harmonic transition-state theory on r²SCAN+rVV10//rev-vdW-DF2 predicts that the reaction Mo((CH3)3CN)2(N(CH3)2)2* → Mo(CH3C(CH2)(CH3)N)((CH3)3CN)(N(CH3)2)2* + H* on Mo(110) (remark: the same calculation in rev-vdW-DF2 missed its lab check on barriers) has a log10 of the forward rate constant in s⁻¹ (200 °C) of 5.7, a log10 of the forward rate constant in s⁻¹ (300 °C) of 6.9, a log10 of the forward rate constant in s⁻¹ (400 °C) of 7.8, a log10 of the backward rate constant in s⁻¹ (300 °C, per site at unit coverages) of 1.3 and a log10 of the reaction probability per collision from the gas (300 °C) of 0.0.
harmonic transition-state theory on r²SCAN+rVV10//rev-vdW-DF2 gives the reaction NH* + O* → OH* + N* on Si-terminated tetragonal MoSi2(112) (remark: the same calculation in rev-vdW-DF2 missed its lab check on barriers) a log10 of the forward rate constant in s⁻¹ (200 °C, per site at unit coverages) of 6.6, a log10 of the forward rate constant in s⁻¹ (300 °C, per site at unit coverages) of 7.8 and a log10 of the forward rate constant in s⁻¹ (400 °C, per site at unit coverages) of 8.6.
harmonic transition-state theory on optB88-vdW//rev-vdW-DF2 gives Ti(C2H5)Cl3* → Ti(C2H4)Cl3* + H* on the Al-terminated Al3Ti(110) surface (remark: the same calculation in rev-vdW-DF2 missed its lab check on barriers; the program warned about an electronic state; further bonds break past the saddle) a log10 of the forward rate constant in s⁻¹ (200 °C) of 4.4, a log10 of the forward rate constant in s⁻¹ (300 °C) of 6.0, a log10 of the forward rate constant in s⁻¹ (400 °C) of 7.1 and a log10 of the backward rate constant in s⁻¹ (300 °C, per site at unit coverages) of 8.7.
harmonic transition-state theory on RPBE//rev-vdW-DF2 gives the reaction CH2CHCO* + O* → CH2CCO* + OH* on the Rh(111) surface a log10 of the forward rate constant in s⁻¹ (200 °C, per site at unit coverages) of -1.0, a log10 of the forward rate constant in s⁻¹ (300 °C, per site at unit coverages) of 1.7, a log10 of the forward rate constant in s⁻¹ (400 °C, per site at unit coverages) of 3.6 and a log10 of the backward rate constant in s⁻¹ (300 °C, per site at unit coverages) of 3.4.
harmonic transition-state theory on optB88-vdW//rev-vdW-DF2 predicts that the reaction SiClI3* → SiI3* + Cl* on Si-terminated C54-TiSi2(111) (remark: the same calculation in rev-vdW-DF2 missed its lab check on barriers; only an estimate, as no saddle converged) has a log10 of the forward rate constant in s⁻¹ (200 °C) of 8.1, a log10 of the forward rate constant in s⁻¹ (300 °C) of 8.9, a log10 of the forward rate constant in s⁻¹ (400 °C) of 9.4, a log10 of the backward rate constant in s⁻¹ (300 °C, per site at unit coverages) of 0.6 and a log10 of the reaction probability per collision from the gas (300 °C) of -1.8.
harmonic transition-state theory on r²SCAN+rVV10//rev-vdW-DF2 gives the formation of Mo(HCl)(NH2)Cl4* from Mo(NH3)Cl5* on the Mo/N-terminated (001) surface of β-Mo2N (remark: the same calculation in rev-vdW-DF2 missed its lab check on barriers; may include the slab's own magnetism; only an estimate, as no saddle converged) a log10 of the forward rate constant in s⁻¹ (200 °C) of -12.1, a log10 of the forward rate constant in s⁻¹ (300 °C) of -7.7 and a log10 of the forward rate constant in s⁻¹ (400 °C) of -4.5.
harmonic transition-state theory on RPBE//rev-vdW-DF2 gives the surface reaction SiFN(CH3)2_ads → N(CH3)2_ads + SiF_ads on TaSi2(10-12), Si termination a log10 of the forward rate constant in s⁻¹ (200 °C) of 10.3, a log10 of the forward rate constant in s⁻¹ (300 °C) of 10.8, a log10 of the forward rate constant in s⁻¹ (400 °C) of 11.2 and a log10 of the backward rate constant in s⁻¹ (300 °C, per site at unit coverages) of 9.4.
harmonic transition-state theory on r²SCAN+rVV10//rev-vdW-DF2 gives splitting of CH2C(O)CHCO* into co-products CH2C(CH)O* and CO* on the (0001) face of ruthenium (remark: the same calculation in rev-vdW-DF2 missed its lab check on barriers) a log10 of the forward rate constant in s⁻¹ (200 °C) of 4.3, a log10 of the forward rate constant in s⁻¹ (300 °C) of 6.0, a log10 of the forward rate constant in s⁻¹ (400 °C) of 7.2 and a log10 of the backward rate constant in s⁻¹ (300 °C, per site at unit coverages) of 2.9.
harmonic transition-state theory on r²SCAN+rVV10//rev-vdW-DF2 gives CH3O* → HCHO* + H* on the Si-terminated CoSi2(111) surface (remark: the same calculation in rev-vdW-DF2 missed its lab check on barriers) a log10 of the forward rate constant in s⁻¹ (200 °C) of 2.1, a log10 of the forward rate constant in s⁻¹ (300 °C) of 3.8, a log10 of the forward rate constant in s⁻¹ (400 °C) of 4.9 and a log10 of the backward rate constant in s⁻¹ (300 °C, per site at unit coverages) of 7.0.
harmonic transition-state theory on optB88-vdW//rev-vdW-DF2 gives the reaction Si(CH3)3(N(C(CH3)(NCH(CH3)2))(CH(CH3)2))* → iPr-amd* + Si(CH3)3* on Cu(111) (iPr-amd: N,N'-diisopropylacetamidinate) (remark: the same calculation in rev-vdW-DF2 missed its lab check on barriers; the surface itself rearranges) a log10 of the forward rate constant in s⁻¹ (200 °C) of -6.0, a log10 of the forward rate constant in s⁻¹ (300 °C) of -3.1, a log10 of the forward rate constant in s⁻¹ (400 °C) of -1.0, a log10 of the backward rate constant in s⁻¹ (300 °C, per site at unit coverages) of -3.9 and a log10 of the reaction probability per collision from the gas (300 °C) of -11.5.
harmonic transition-state theory on rev-vdW-DF2 gives N2H4(a) → NH2NH(a) + H(a) on the Ir(111) facet (remark: this method missed its lab check on barriers) a log10 of the forward rate constant in s⁻¹ (200 °C) of 7.1, a log10 of the forward rate constant in s⁻¹ (300 °C) of 8.1, a log10 of the forward rate constant in s⁻¹ (400 °C) of 8.8, a log10 of the backward rate constant in s⁻¹ (300 °C, per site at unit coverages) of 4.6 and a log10 of the reaction probability per collision from the gas (300 °C) of 0.0.
harmonic transition-state theory on RPBE//rev-vdW-DF2 predicts that SiCl2* → SiCl* + Cl* on the Si-terminated NiSi2(111) surface has a log10 of the forward rate constant in s⁻¹ (200 °C) of 10.3, a log10 of the forward rate constant in s⁻¹ (300 °C) of 10.7, a log10 of the forward rate constant in s⁻¹ (400 °C) of 11.0, a log10 of the backward rate constant in s⁻¹ (300 °C, per site at unit coverages) of 8.6 and a log10 of the reaction probability per collision from the gas (300 °C) of 0.0.